First-principles data

According to r2SCAN ΔSCF on r2SCAN+rVV10 geometries, an N atom (bonded to C and N, and to Ti of the surface) of intact adsorbed 1,2,4-triazole on clean TiN(100) slab (coverage 0.86 per nm²) (remark: its lab check passed, but had no case like this) has a N 1s binding energy (referenced to the Fermi level, calibrated to one measured line) of 400.44 eV, an E_B(N 1s) − E_B(substrate N 1s) of 3.22 eV, a N 1s initial-state shift vs. the substrate line of 2.63 eV and a final-state contribution to the N 1s core-level shift relative to the substrate peak of 0.59 eV. At the HSE06 ΔSCF on r2SCAN+rVV10 geometries level, a surface N atom (bonded to 2 Si, and to Hf of the adsorbate; 0.4 Å below the adsorbate-free surface's top heavy atom; one of 3 alike) beside the adsorbed product of the step HfCl4 → HfCl3* + Cl* on bare (0001) face of beta-Si₃N₄ (coverage 0.67 per nm²) (remark: its lab check passed, but had no case like this; the surface is metastable, as it has a lower form; the product may have lower forms) shows a N 1s core-level binding energy (CLBE, from the surface's pre-adsorption vacuum level, aligned to one measured peak) of 402.81 eV and an E_B(N 1s) − E_B(substrate N 1s) of 0.15 eV. According to PBEsol ΔSCF on r2SCAN+rVV10 geometries, an N atom (in C12H34N4Zr; bonded to H, 2 C and Zr) of reacted Zr(NEtMe)4 (turned into C12H34N4Zr (with H2 from the slab, on O)) on a-SiO₂ functionalized with OH at 4.1 groups/nm² (coverage 0.69 per nm²) (remark: its lab check passed, but had no case like this; one small patch, and a learned potential made the glass; the surface is metastable, as it has a lower form; other products may be lower) has a N 1s core-level binding energy (CLBE, from the surface's pre-adsorption vacuum level, aligned to one measured peak) of 406.03 eV. At the r2SCAN ΔSCF on r2SCAN+rVV10 geometries level, a surface N atom (bonded to 3 Al, and to C of the adsorbate; 0.2 Å above the adsorbate-free surface's top heavy atom) beside intact adsorbed acetylacetone (enol) on bare AlN(10-10) (coverage 1.08 per nm²) (remark: its lab check passed, but had no case like this; at best metastable, as a reacted form is lower) shows a N 1s core-level binding energy (CLBE, from the surface's pre-adsorption vacuum level, aligned to one measured peak) of 402.58 eV, an E_B(N 1s) − E_B(substrate N 1s) of 1.48 eV, a N 1s initial-state shift vs. the substrate line of 1.13 eV and a final-state contribution to the N 1s core-level shift relative to the substrate peak of 0.35 eV. At the r2SCAN ΔSCF on r2SCAN+rVV10 geometries level, an N atom (in C2H6N; bonded to 2 C, and to Ti of the surface) of the adsorbed product of the step SiMe3(NMe2) → SiMe3* + NMe2* on pristine anatase TiO₂(101) (coverage 0.86 per nm²) (remark: its lab check passed, but had no case like this; the product may have lower forms) shows a N 1s core-level binding energy (CLBE, from the surface's pre-adsorption vacuum level, aligned to one measured peak) of 403.06 eV. According to HSE06 ΔSCF on r2SCAN+rVV10 geometries, an N atom (bonded to 2 C and Sn, and to Ga of the surface) of intact adsorbed Sn(NMe2)4 on pristine surface of amorphous InGaZnO₄ (coverage 0.86 per nm²) (remark: its lab check passed, but had no case like this; one small patch, and a learned potential made the glass) has a N 1s core-level binding energy (CLBE, from the surface's pre-adsorption vacuum level, aligned to one measured peak) of 404.39 eV. At the r2SCAN ΔSCF on HSE06 geometries level, an added N atom (bonded to 2 Ga at 1.86 to 1.88 Å, 1 Zn at 2.09 Å and 1 In at 2.16 Å; 6.2 Å into the amorphous InGa3Zn2O8 from the interface) at an O vacancy with added N (charge -1; 6.2 Å into the amorphous InGa3Zn2O8 from the interface) in a stack of HfO₂ on InGa₃Zn₂O₈ (both amorphous) (remark: atoms' shifts narrowly missed their lab check; one small model of the interface; includes a wider rearrangement of the stack) shows a XPS binding energy of N 1s from the valence-band edge of amorphous InGa₃Zn₂O₈, with single-line calibration to experiment of 395.03 eV. According to RPBE ΔSCF on r2SCAN+rVV10 geometries, an N atom (bonded to 2 C and Si, and to Ru of the surface) of intact adsorbed SiMe3(NMe2) on bare Ru(0001) surface (coverage 0.99 per nm²) (remark: its lab check passed, but had no case like this) has a N 1s binding energy (referenced to the Fermi level, calibrated to one measured line) of 399.36 eV.